Computed values

According to ωB97M-V/SMD//B3LYP-D4 with 12 explicit outer waters, the aqueous half-reaction [Ce(C4H4O6)(H2O)6]²⁺ + e⁻ ⇌ [Ce(C4H4O6)(H2O)6]⁺ (ligand, in any protonation state: L-tartrate) (remark: the method's mean absolute error on like measurements is 0.19 V) has a standard electrode potential relative to the standard hydrogen electrode (SHE) of 1.69 V. According to PBE0-D3(BJ)/SMD//B3LYP-D4 with 12 explicit outer waters, the aqueous half-reaction [CrO3(OH)]⁻ + 2 H2O + 3 H⁺ + 3 e⁻ ⇌ [Cr(OH)4(H2O)2]⁻ (remark: the method's mean absolute error on like measurements is 0.19 V) has a standard electrode potential relative to the standard hydrogen electrode (SHE) of 1.18 V. According to r2SCAN-D4/SMD//B3LYP-D4 with 12 explicit outer waters, the aqueous half-reaction [Cu(SO4)2(H2O)4]²⁻ + e⁻ ⇌ [Cu(SO4)2]³⁻ + 4 H2O (ligand, in any protonation state: sulfate) (remark: the method's mean absolute error on like measurements is 0.30 V) has a standard electrode potential relative to the standard hydrogen electrode (SHE) of -0.39 V. At the PBE0-D3(BJ)/SMD//B3LYP-D4 with no outer waters level, the reduction [SbF3(OH)3]⁻ + 2 H⁺ + 2 e⁻ → [SbF3(OH)]⁻ + 2 H2O in aqueous solution (remark: the same calculation in ωB97M-V/SMD missed its lab check; the method's mean absolute error on like measurements is 0.38 V) shows a standard electrode potential relative to the standard hydrogen electrode (SHE) of 0.58 V. According to ωB97M-V/C-PCM//B3LYP-D4 with no outer waters and a literature proton hydration energy, the reduction half-reaction [RuF3(H2O)3]⁺ + e⁻ → [RuF3(H2O)3] in water (remark: the same calculation in ωB97M-V/SMD missed its lab check) has a standard electrode potential relative to the standard hydrogen electrode (SHE) of 1.71 V. At the r2SCAN-D4/SMD//B3LYP-D4 with no outer waters level, the aqueous half-reaction [RuF(OH)3(H2O)2] + H⁺ + e⁻ ⇌ [RuF(OH)2(H2O)3] (remark: the same calculation in ωB97M-V/SMD missed its lab check; the method's mean absolute error on like measurements is 0.26 V) shows a standard electrode potential relative to the standard hydrogen electrode (SHE) of -0.02 V. At the PBE0-D3(BJ)/SMD//B3LYP-D4 with no outer waters and a literature proton hydration energy level, the aqueous half-reaction [Co(C3H4N2)(H2O)5]³⁺ + e⁻ ⇌ [Co(C3H4N2)(H2O)5]²⁺ (ligand, in any protonation state: pyrazole) (remark: the same calculation in ωB97M-V/SMD missed its lab check; the method's mean absolute error on like measurements is 0.38 V) shows a standard electrode potential relative to the standard hydrogen electrode (SHE) of 2.64 V. According to r2SCAN-D4/SMD//B3LYP-D4 with 12 explicit outer waters, the aqueous half-reaction [MoOF3(OH)2]²⁻ + H⁺ + e⁻ ⇌ [MoF3(OH)3]²⁻ (remark: the method's mean absolute error on like measurements is 0.30 V; a species may have a lower form) has a standard electrode potential relative to the standard hydrogen electrode (SHE) of -0.53 V. At the ωB97M-V/C-PCM//B3LYP-D4 with no outer waters level, the aqueous half-reaction [SbOF(OH)4]²⁻ + 2 H⁺ + 2 e⁻ ⇌ [SbF(OH)4]²⁻ + H2O (remark: the same calculation in ωB97M-V/SMD missed its lab check) shows a standard electrode potential relative to the standard hydrogen electrode (SHE) of 0.39 V. According to ωB97M-V/SMD//B3LYP-D4 with 12 explicit outer waters, the aqueous half-reaction [MoOCl2(OH)(H2O)2] + e⁻ ⇌ [MoCl2(OH)3(H2O)]⁻ (remark: the method's mean absolute error on like measurements is 0.19 V) has a standard electrode potential relative to the standard hydrogen electrode (SHE) of -0.18 V. According to r2SCAN-D4/SMD//B3LYP-D4 with 12 explicit outer waters, the aqueous half-reaction [Fe(C2H3O2)(H2O)5]²⁺ + e⁻ ⇌ [Fe(C2H3O2)(H2O)5]⁺ (ligand, in any protonation state: acetate) (remark: the method's mean absolute error on like measurements is 0.30 V) has a standard electrode potential relative to the standard hydrogen electrode (SHE) of 0.31 V. According to LC-ωPBE-D3(BJ)/SMD//B3LYP-D4 with no outer waters and a literature proton hydration energy, the aqueous half-reaction [Ni(OH)3(H2O)3] + e⁻ ⇌ [Ni(OH)3(H2O)3]⁻ (remark: the same calculation in ωB97M-V/SMD missed its lab check; the method's mean absolute error on like measurements is 0.44 V) has a standard electrode potential relative to the standard hydrogen electrode (SHE) of 0.69 V.